Calculated properties

crystal	space group	case	functional	result
tetragonal ScTiIrGa	#99	-	hybrid DFT (HSE06)	enthalpy of formation -0.8 eV/atom
full-Heusler FeCo2Ga	-	+1.5% uniaxial strain along [111]	DFT (PBEsol)	near-Fermi-level density of states (DOS, window half-width ≈ 0.2 eV) 0.289 states/eV per atom; average Fermi velocity 5.885 10⁵ m/s; spin polarization near the Fermi level 52.02 %; highest spin magnetic moment among all atomic sites 2.770 μ_B; energy difference ΔE with respect to the unstrained lattice 2.710 meV/atom; uniaxial stress (tension positive) 5.028 GPa